At the HSE06 level, monoclinic Y3Cu4W8SbO32 [C2] shows a calculated band gap of 2.36 eV.